DFT results

formula  space group  case  theory  remark  result
InPt5  P-62m  Pt-site Co (Co_Pt) (next to 3 In and 9 Pt), Co doping level: 20%  PBEsol  -  density of states within about 0.4 eV of the Fermi energy 1.019 states/eV per atom; spin polarization near EF -49.04 %; total spin magnetic moment of the cell 2.137 μ_B; highest spin moment of any atom 1.801 μ_B
CuMn4S8  F-43m  -  r2SCAN  not the ground state  density of states within about 0.4 eV of the Fermi energy 0.335 states/eV per atom; spin polarization near EF 71.11 %; highest spin moment of any atom 3.383 μ_B